Simulation summary

crystal; space group; case; functional; remark; result
tetragonal lanthanum diselenide (LaSe₂); P4/nmm, tetragonal; holes; r2SCAN with spin–orbit coupling; The undoped crystal's own electrons and holes change the coefficient by 10 μV/K or more up to 10²⁰ per cm³ at 300 K, up to 10²¹ at 600 K and up to 10²¹ at 900 K, and the second set's often at heavier doping and lower temperature too. Those values hang on the overlap, and on giving electrons and holes the same relaxation time. r2SCAN can close a real gap; S (300 K, doping 1e+21 cm⁻³) 0 uV/K
MnRh5Pt2; I4/mmm; -; r2SCAN with spin–orbit coupling; -; "magnetocrystalline anisotropy constant 0.22 MJ/m³; MAE 0.15 meV per magnetic atom"